First-principles data

rhombohedral Hf$_8$SiC$_3$ (R$\bar{3}$m, No. 166); DFT-PBEsol; reflectance R at λ = 589 nm 45.61 %; optical constant n at 589 nm 2.644; k (589 nm) 2.483; optical constant n at 193 nm 2.057; k (193 nm) 1.950
tetragonal Sr$_2$Mg$_5$Si$_3$ (P4mm, No. 99); DFT-PBEsol; reflectance R at λ = 589 nm 55.45 %; optical constant n at 589 nm 3.682; k (589 nm) 3.337; optical constant n at 193 nm 0.520; k (193 nm) 1.756
trigonal SrRu$_2$O$_6$ (P$\bar{3}$1m, No. 162); DFT-PBEsol; reflectance R at λ = 589 nm 7.940 %; optical constant n at 589 nm 1.762; k (589 nm) 0.165; optical constant n at 193 nm 2.371; k (193 nm) 1.360
Ti4RuRh (P4/mmm); OFR2; reflectance R at λ = 589 nm 60.61 %; optical constant n at 589 nm 4.184; k (589 nm) 3.952; optical constant n at 193 nm 0.964; k (193 nm) 2.565
tetragonal Ti$_4$RuAu (P4/mmm, No. 123); DFT-r2SCAN; reflectance R at λ = 589 nm 60.01 %; optical constant n at 589 nm 3.953; k (589 nm) 3.874; optical constant n at 193 nm 1.241; k (193 nm) 2.476
Sb2S2Se (Immm); DFT-PBEsol; reflectance R at λ = 589 nm 60.77 %; optical constant n at 589 nm 4.459; k (589 nm) 3.957; optical constant n at 193 nm 1.016; k (193 nm) 1.344
hexagonal Ni$_8$PdAu$_3$ (P$\bar{6}$m2, No. 187); DFT-r2SCAN; reflectance R at λ = 589 nm 66.37 %; optical constant n at 589 nm 2.287; k (589 nm) 4.049; optical constant n at 193 nm 1.251; k (193 nm) 1.603
chalcopyrite copper indium sulfide (I$\bar{4}$2d, No. 122), +1% uniaxial strain along [100]; DFT-PBEsol; reflectance R at λ = 589 nm 29.54 %; optical constant n at 589 nm 2.951; k (589 nm) 1.068; optical constant n at 193 nm 2.121; k (193 nm) 1.826; vs experiment: unstrained CuInS2 (chalcopyrite, I-42d): refractive index = 2.6
TaCu (Pm-3m); OFR2; reflectance R at λ = 589 nm 55.24 %; optical constant n at 589 nm 3.073; k (589 nm) 3.297; optical constant n at 193 nm 1.613; k (193 nm) 2.221
CsCl-type TiRu, +4.5% shear strain between [110] and [001]; DFT-r2SCAN; reflectance R at λ = 589 nm 59.46 %; optical constant n at 589 nm 5.600; k (589 nm) 3.420; optical constant n at 193 nm 0.851; k (193 nm) 2.862
MgVO3 (Cmcm); DFT-r2SCAN; reflectance R at λ = 589 nm 14.32 %; optical constant n at 589 nm 2.187; k (589 nm) 0.228; optical constant n at 193 nm 1.966
orthorhombic ordered Sn$_{0.5}$Si$_{0.5}$C$_3$ (Amm2, No. 38), -2% uniaxial strain along [010]; r²SCAN+rVV10 (remark: doubtful: the k-mesh, or the interpolation on it, may be too coarse); reflectance R at λ = 589 nm 13.60 %; optical constant n at 589 nm 1.777; k (589 nm) 0.718
rhombohedral Ta$_3$Ti$_5$ (R32, No. 155); DFT-PBEsol; reflectance R at λ = 589 nm 62.05 %; optical constant n at 589 nm 3.096; k (589 nm) 3.981; optical constant n at 193 nm 0.938; k (193 nm) 2.452
rhombohedral graphite (carbon) (R$\bar{3}$m, No. 166), +1% uniaxial strain along [11-20]; r²SCAN+rVV10; reflectance R at λ = 589 nm 27.39 %; optical constant n at 589 nm 2.526; k (589 nm) 1.218; optical constant n at 193 nm 0.847; k (193 nm) 0.602; vs experiment: unstrained C (diamond, Fd-3m): refractive index = 2.4173 (at 589 nm, 298 K)
tetragonal LiFePb$_2$O$_6$ (I4/m, No. 87); DFT-r2SCAN; reflectance R at λ = 589 nm 33.34 %; optical constant n at 589 nm 2.613; k (589 nm) 1.620; optical constant n at 193 nm 1.757; k (193 nm) 1.390
rhombohedral Mn$_2$CrGaO$_6$ (R3, No. 146); DFT-PBEsol; reflectance R at λ = 589 nm 25.49 %; optical constant n at 589 nm 2.614; k (589 nm) 0.986; optical constant n at 193 nm 1.937; k (193 nm) 1.552
orthorhombic NiAu$_2$ (Cmmm, No. 65), Amm2 order; DFT-r2SCAN; reflectance R at λ = 589 nm 62.72 %; optical constant n at 589 nm 2.558; k (589 nm) 3.846; optical constant n at 193 nm 1.432; k (193 nm) 1.603
tetragonal Pt$_4$Ag$_3$Sn (I4/mmm, No. 139), +2.4% biaxial strain in the (110) plane; DFT-r2SCAN; reflectance R at λ = 589 nm 58.91 %; optical constant n at 589 nm 2.567; k (589 nm) 3.502; k (193 nm) 1.671
trigonal TiMo$_3$S$_2$Se$_6$ (P3m1, No. 156); r²SCAN+rVV10; reflectance R at λ = 589 nm 39.66 %; optical constant n at 589 nm 4.296; k (589 nm) 0.654; optical constant n at 193 nm 1.317; k (193 nm) 2.108
La5CoSn (P4/mmm); DFT-r2SCAN; reflectance R at λ = 589 nm 58.70 %; optical constant n at 589 nm 2.820; k (589 nm) 3.567; optical constant n at 193 nm 0.812; k (193 nm) 2.108
TiNbAl6 (Cmme), at 6 GPa; DFT-r2SCAN; reflectance R at λ = 589 nm 52.46 %; optical constant n at 589 nm 4.576; k (589 nm) 2.722; optical constant n at 193 nm 1.450; k (193 nm) 3.294
orthorhombic Pt$_5$ZnAl$_2$ (Cmmm, No. 65); DFT-r2SCAN; reflectance R at λ = 589 nm 56.49 %; optical constant n at 589 nm 3.757; k (589 nm) 3.451; optical constant n at 193 nm 1.961; k (193 nm) 1.688
cubic Y$_4$P$_3$Bi (Pm$\bar{3}$m, No. 221), at 2 GPa; DFT-PBEsol; reflectance R at λ = 589 nm 37.79 %; optical constant n at 589 nm 3.109; k (589 nm) 1.763; optical constant n at 193 nm 1.667; k (193 nm) 2.163
hexagonal CaLaPt$_2$Ni$_6$B$_2$ (P6/mmm, No. 191), +1% biaxial strain in the (0001) plane; DFT-PBEsol; reflectance R at λ = 589 nm 57.76 %; optical constant n at 589 nm 3.389; k (589 nm) 3.582; optical constant n at 193 nm 1.384; k (193 nm) 1.771